When an As dangling bond (backed by two Ga and one Al) with added NH2 near the interface of Al2O3 on As-terminated GaAs(001) (depth 1.0 Å in GaAs from interface 2, between its lower As-terminated (001) face and Al2O3) is calculated with HISS (remark: one site in one model; the site was built around H, so may be tight; a lower structure may be missing; the passivant also bonds to other atoms; not checked against measurements), the NH2 binding energy (positive = bound), free-radical reference, Fermi level at the top of the GaAs valence band is 1.68 eV, the passivation energy relative to a free NH2 radical (positive for binding), mid-gap Fermi level in GaAs is 2.49 eV and the Eb (positive = bound) vs. free NH2 radical, EF = E_CBM of GaAs is 2.58 eV.